{"formula": "monoclinic Sr-Pt-Cd compound Sr3Pt4Cd7", "sg": "C2/m, no. 12", "xc": "r2SCAN meta-GGA", "ΔEf [eV/atom]": -0.6}
{"formula": "orthorhombic NaGe2N3", "sg": "Cmc21, no. 36", "xc": "r2SCAN meta-GGA", "ΔEf [eV/atom]": -0.3}
{"formula": "chalcopyrite AgAlTe2", "xc": "r2SCAN meta-GGA", "ΔEf [eV/atom]": -0.4}
{"formula": "cubic potassium bismuth oxide (K3BiO3)", "sg": "P213, no. 198", "xc": "r²SCAN+rVV10", "ΔEf [eV/atom]": -1.6}
{"formula": "Gd2Sn2O7", "sg": "Fd-3m", "xc": "r2SCAN meta-GGA", "ΔEf [eV/atom]": -2.8}
{"formula": "orthorhombic cadmium zinc sulfide (Cd2ZnS3)", "sg": "Cmc21, no. 36", "xc": "r²SCAN+rVV10", "ΔEf [eV/atom]": -0.8}
{"formula": "Cr3Si-type V3Pt", "xc": "r2SCAN meta-GGA", "ΔEf [eV/atom]": -0.5}
{"formula": "AgNO3", "sg": "R3c", "experimental value": "AgNO3 (Pbca): formation enthalpy -0.255 eV/atom (291 K)", "xc": "r2SCAN meta-GGA", "ΔEf [eV/atom]": -0.3}